First-principles data

## midpoint configuration between AbC AcB and AbC BaC in antiparallel-stacked bilayer SnSe₂, sites labeled bottom to top, uppercase for anions, carriers induced equally by top and bottom gates, Fermi-Dirac occupations at 300 K, frozen geometry
LDA results
remark: not checked against measurements
electronic free energy relative to AbC AcB stacking with 3×10¹³ holes per cm²: 32.38 meV per unit cell
electronic free energy relative to AbC AcB stacking with 1×10¹³ holes per cm²: 32.10 meV per unit cell
electronic free energy relative to AbC AcB stacking with 0.3×10¹³ holes per cm²: 31.98 meV per unit cell
electronic free energy relative to AbC AcB stacking with no carriers: 31.93 meV per unit cell
electronic free energy relative to AbC AcB stacking with 0.3×10¹³ electrons per cm²: 31.20 meV per unit cell
electronic free energy relative to AbC AcB stacking with 1×10¹³ electrons per cm²: 29.64 meV per unit cell